Calculated properties

RuCa$_4$ in No. 221 by vdW-DF3-opt2 → bulk modulus 28 GPa
TiCu$_3$LiTe$_4$ in No. 215 by HSEsol+SOC → bulk modulus 41 GPa
Li3BaSr2P3 in R32 by GAM → bulk modulus 36 GPa
V8Pd in I4/mmm by DFT (PBEsol) → bulk modulus 205 GPa
CSi$_2$ in No. 119 by DFT (PBEsol) → bulk modulus 156 GPa
NbMoSSe3 in P3m1 by rVV10 → bulk modulus 49 GPa
Cu$_2$CaP$_2$ in No. 164 by DFT (PBEsol) → bulk modulus 89 GPa
InGa3Al2P6 in C222 by DFT (PBEsol) → bulk modulus 82 GPa
InLa$_2$Si$_2$ in No. 71 by PET-OMAD-S (machine-learned potential) → bulk modulus 69 GPa
Al$_4$BAs$_5$ in No. 160 by PET-OMat-S (machine-learned potential) → bulk modulus 72 GPa
Sr$_2$CN$_2$F$_2$ in No. 164 by HISS → bulk modulus 68 GPa
AuZrGe$_2$ in No. 129 by hybrid DFT (HSE06) → bulk modulus 127 GPa
ordered Cs$_{1.5}$Rb$_{0.5}$Se in No. 115 by DFT (PBEsol) → bulk modulus 14 GPa
ZnPt$_2$ScLa in No. 119 by SevenNet-0 (machine-learned potential) → bulk modulus 101 GPa
BaPdAs in No. 187 by PET-OMAD-S (machine-learned potential) → bulk modulus 61 GPa
CuLaBaSe$_4$ in No. 107 by hybrid DFT (HSE06) → bulk modulus 60 GPa
Ag$_3$CrTe$_4$ in No. 215 by DFT (PBEsol) → bulk modulus 19 GPa
La$_2$MgCa in No. 225 by BLYP → bulk modulus 28 GPa
AlInCdSe$_3$Te in No. 1 by DFT (PBEsol) → bulk modulus 32 GPa
In$_2$NbTi in No. 123 by PET-OMAD-S (machine-learned potential) → bulk modulus 117 GPa
Cu$_2$Ca$_3$O$_5$ in No. 71 by MACE-MPA-0 (machine-learned potential) → bulk modulus 118 GPa
KRb3Br4F4 in Amm2 by SevenNet-l3i5 (machine-learned potential) → bulk modulus 18 GPa
Ag$_4$PtPd$_3$ in No. 21 by PET-MAD-S 1.6 (machine-learned potential) → bulk modulus 132 GPa
BaPd2Zn in R-3m by DFT (PBEsol) → bulk modulus 54 GPa